Calculated properties

ωB97M-V//ωB97X-D3(BJ) gives gaseous SePhCl (name: chloro(phenyl)selenium) a change in cation energy upon geometry optimization from the neutral structure of -0.47 eV and an energy change of the anion on relaxation from the neutral geometry of -1.19 eV.
ωB97M-V//ωB97X-D3(BJ) gives the gas-phase dissociation Ru(vtms)(CO)3⁺ → Ru(CO)3 + SiMe3(vinyl)⁺ (vtms: vinyltrimethylsilane) (remark: not checked against measurements) a ΔE_diss(0 K) of 4.02 eV.
G0W0@r²SCAN + r²SCAN relaxation energies gives a Pd_Al center in Al8SbAs7 (F-43m) (ordered alloy, 16e site, 3 As + 1 Sb neighbours at a mean 2.49 Å) (remark: less sure for a partly filled d or f shell; a charge may not be stable; a lower state may be missing; not converged with the cell's size; not checked against measurements) a (-/2-) thermodynamic transition level above the valence band edge of 1.78 eV.
HSE06 + one-dimensional multiphonon theory gives the (Ti_Si + Ge_Si) complex in 4H-carborundum (on a hexagonal Si lattice site and a quasi-cubic Si lattice site, respectively, total spin moment 0 μB in the 0 charge state and 1 μB in the -1 charge state) (remark: the pair isn't bound at some charges; such values missed their lab check badly, and real capture can be far faster) an electron trapping cross-section at 300 K, direct multiphonon mechanism, trap charge 0 before capture of 2.3e-17 cm², an electron trapping cross-section at 150 K, direct multiphonon mechanism, trap charge 0 before capture of 3.3e-17 cm², an electron trapping cross-section at 450 K, direct multiphonon mechanism, trap charge 0 before capture of 1.9e-17 cm², an electron capture coefficient Cn at 300 K by direct multiphonon capture, initial charge state 0 of 4.6e-10 cm³/s and a local Arrhenius activation energy of the electron-capture cross-section σn at about 300 K, trap charge 0 before capture of -0.01 eV.
r2SCAN predicts that Cr diffusion via vacancies in Ti2CN (I41/amd) (ordered-alloy cell, substitutional defect at Ti as a complex with a Ti monovacancy) has a Q_Bader(Cr), lowest-energy state of 1.46 e, a magnetic moment of the chromium atom in the minimum-energy configuration of 2.21 μ_B, a relaxation volume in the lowest-energy state of -3.4 Å3, a minimum Cr-N distance in the ground state of 2.04 angstrom and a minimum Cr-C distance in the ground state of 2.10 angstrom.
r²SCAN on HSE06 geometries gives a Be_C center in cubic diamond (carbon) (charge +1, spin 3/2, about Td symmetry, nucleus: C with 4 C at 1.53 to 1.55 Å, 3.9 Å from the atom with the most spin, mean of 12 alike) (remark: in a test radical the isotropic part was over 25% off the all-electron value) an A_iso(¹³C) of 4.93 MHz and a dipolar ¹³C hyperfine coupling constant T (A∥ = a_iso + 2T) of 1.68 MHz.
PBEsol predicts that the band of the O-H stretch of weakly hydrogen-bonded OH bonded to Si (the lower in wavenumber of 2 such; one mode per cell) at the reacting site before the step O-H* + Hf(OEt)4 → O-Hf(OEt)3* + EtOH on Q³ α-cristobalite SiO2(101) surface (4.9 SiOH nm⁻²) (cell area 1.6 nm²) has a d_avg of the bonds involved in the stretching mode of 0.984 angstrom.
r²SCAN ΔSCF predicts that the (H_i + N_P) complex in gallium monophosphide (charge -1, atom: Ga with 1 H at 1.78 Å, 1 N at 2.08 Å and 3 P at 2.41 to 2.55 Å, 1.8 Å from the defect) (remark: such values missed their lab check, which had only other elements; one k-point can split like atoms by about 0.3 eV) has a Ga 2p BE shift vs. pristine crystal of -0.41 eV, an initial-state contribution to the Ga 2p core-level shift relative to the perfect crystal of -0.55 eV and a final-state relaxation contribution to the Ga 2p BE shift from the perfect-lattice value of 0.14 eV.
r2SCAN predicts that the (Mo_In + Al_In) complex in cubic diindium trioxide (energetically preferred configuration in each charge state) (remark: not checked against measurements) has a relaxation volume at charge +3, Fermi level at the top of the valence band of -9.6 Å3, a defect relaxation volume in charge state +3 at EF = E_CBM of 6.6 Å3, a minimum dE_f/dε over defect orientations for biaxial tensile strain in the (001) plane, q = +3, EF at the VBM of 93 meV/%, an upper bound over defect orientations of the formation energy change per unit tensile biaxial strain in the (001) plane, charge +3, Fermi level at VBM of 116 meV/%, a dE_f/dε for uniaxial stress ∥ [110] (ε > 0 in tension, q = +3, EF = E_VBM, min. over orientations) of 13 meV/% and a max. dE_f/dε over orientations (uniaxial stress ∥ [110], tensile ε > 0, q = +3, EF = E_VBM) of 66 meV/%.
optB86b-vdW on r²SCAN geometries predicts that a Ti_Os center in OsAl (Pm-3m) (remark: not checked against measurements) has a solution energy of Ti relative to bulk Ti and bulk Os of -0.22 eV.
ωB97M-V//ωB97X-D3(BJ) gives the reactant-side complex (gas-phase ligand exchange, Hf(CH3O)(CH3)3 + Al(CH3)3 → Hf(CH3)4 + Al(CH3O)(CH3)2) (singlet state) (remark: not checked against measurements) a relative enthalpy at 298 K (vs. separated reactants) of -78.3 kJ mol⁻¹.
ωB97X-D3(BJ) gives the product complex of the gas-phase protolysis Rh(MeCp)(chd) + CH3OH → Rh(CH3O)(chd) + MeCpH (singlet; MeCpH: 1-methylcyclopentadiene, chd: 1,3-cyclohexadiene) a r(Rh–C) of the scissile bond of 2.23 angstrom, a Rh-C Mayer bond order (bond broken by the reaction) of 0.98, a r(H–O) of the scissile bond of 4.48 angstrom, a H-O Mayer bond order (bond broken by the reaction) of 0.00, a r_Rh–O (bond formed during the reaction) of 1.96 angstrom and a Mayer bond order of the Rh–O bond formed in the reaction of 0.62.